Formula & Space group & Case & Method & Result \\
\hline
ZrSn$_2$S$_2$Se$_4$ & C2/m & two-dimensional crystal, 2 monolayers & HSE06+D3 & EA 5.43 eV \\
Mo10Si5P & I422 & As substituting for Si (next to 8 Mo and 2 P), 1 in 15 & r2SCAN+SOC & near-Fermi-level density of states (DOS, window half-width ≈ 0.4 eV) 0.685 states/eV per atom \\